| crystal | space group | system | method | remark | specific surface energy [J/m²] |
|---|---|---|---|---|---|
| V₂NbB₄ | Immm, #71 | (112) face, top layer B, then VB | r2SCAN meta-GGA | - | 2.9 |
| AlY₂Si₂ | Immm, #71 | (121) face, top layer Y, then Si | r2SCAN meta-GGA | - | 1.2 |
| Sr2Mg3Cu2 | C2/m | (20-1) surface, ending in half a plane of Sr over Mg | r2SCAN meta-GGA | - | 0.7 |
| C15 Fe₂Y | - | (100) face, top layer a half-occupied layer of Y, then 2 Fe | r2SCAN meta-GGA | - | 1.5 |
| SrRhF6 | P-1 | (1-10) surface, ending in F over F and F | r2SCAN meta-GGA | - | 0.2 |
| BaLa2PtO5 | P4/mbm | (110) surface, ending in La over half a plane of Ba2O2 and 2 O | r2SCAN meta-GGA | The ionisation energy lies outside the usual range, so it may be wrong | 1.4 |
| FeMn₂Sr₈N₈ | C2/m, #12 | (010) face, top layer FeMn2Sr8N8, then FeMn2Sr8N8 | r2SCAN meta-GGA | - | 0.7 |
| Ga₄Ti₂Sc | I4/mmm, #139 | (101) face, top layer 2 Ga, then Ti | r2SCAN meta-GGA | - | 1.5 |
| Rh₃YB₂ | P6/mmm, #191 | (0001) face, top layer a half-occupied layer of YB₂, then 3 Rh | r2SCAN meta-GGA | - | 2.3 |
| CdKCl₃ | Pnma, #62 | (101) face, top layer Cl, then K | r²SCAN+rVV10 | - | 0.3 |
| Zr₃Te₂ | I4/mmm, #139 | (001) face, top layer Te, then Zr | r²SCAN+rVV10 | - | 0.2 |
| AlCd₂AgSe₄ | I4̄2m, #121 | (001) face, top layer a half-occupied layer of Cd, then 2 Se | r²SCAN+rVV10 | - | 0.6 |
| In₃Mg₅ | Fmmm, #69 | (110) face, top layer In3Mg5, then In3Mg5 | r2SCAN meta-GGA | - | 0.5 |
| MnBaPF | P4/nmm, #129 | (101) face, top layer P, then MnF | r2SCAN meta-GGA | - | 0.8 |
| CaAl2O4 | P21/m | (001) surface, ending in Ca over 2 O | r2SCAN meta-GGA | - | 1.3 |
| Ni3Al7 | Im-3m | (111) surface, ending in Al over Ni3Al3 | r2SCAN meta-GGA | - | 1.5 |
| Ca3Zn4In2 | C2/m | (010) surface, ending in Ca3Zn4In2 over Ca3Zn4In2 | r2SCAN meta-GGA | - | 1.0 |
| BeZn₃Se₄ | P4̄3m, #215 | (100) face, top layer a half-occupied layer of Zn, then 2 Se | r2SCAN meta-GGA | - | 0.7 |
| MoZrScO₆ | P4₂nm, #102 | (110) face, top layer O, then 2 O | r²SCAN+U | - | 0.9 |
| Ni₄MgLa | F4̄3m, #216 | (100) face, top layer a half-occupied layer of La, then 2 Ni | r2SCAN meta-GGA | - | 1.4 |
| Sn₂La | Cmmm, #65 | (010) face, top layer Sn, then La | r2SCAN meta-GGA | - | 0.7 |
| RhIn2 | P4/mmm | (100) surface, ending in half a plane of In over RhIn | r2SCAN meta-GGA | - | 0.9 |
| IrSc₃C₄ | Immm, #71 | (001) face, top layer Sc, then 2 C | r2SCAN meta-GGA | - | 2.0 |
| NiLa | Cmcm, #63 | (010) face, top layer La, then Ni | r2SCAN meta-GGA | - | 0.6 |
| C₇H₆CuMo₂N₄O₇ | P1̄, #2 | (102) face, top layer O (out of OH), then O, O, H (out of OH) and MoC₃OH₃ | r²SCAN+rVV10 | - | 0.2 |
| BiLu₂O₂ | I4/mmm, #139 | (001) face, top layer a half-occupied layer of Bi, then Lu | r2SCAN meta-GGA | - | 1.0 |
| C8H2Cu2O6 | R-3 | (02-21) surface, ending in O over 2 O (out of HCO2), HC (out of HCO2) and Cu | r²SCAN+rVV10 | - | 0.3 |
| Pd₂Y₃La₂ | C2/m, #12 | (100) face, top layer a half-occupied layer of Y, then Y and LaPd | r2SCAN meta-GGA | - | 1.0 |
| Cu₂BaO₂ | I4₁/amd, #141 | (101) face, top layer a half-occupied layer of Cu, then BaO | r2SCAN meta-GGA | - | 0.8 |
| TaO₂ | Pbca, #61 | (010) face, top layer a half-occupied layer of O, then Ta, O, O, Ta, 2 O and Ta | r2SCAN meta-GGA | - | 1.5 |
| Co₃YP₂ | Pmmn, #59 | (011) face, top layer CoP, then Co | r2SCAN meta-GGA | - | 2.0 |
| Ca2MnIr3 | R-3m | (0001) surface, ending in half a plane of Mn over Ca | r2SCAN meta-GGA | - | 1.3 |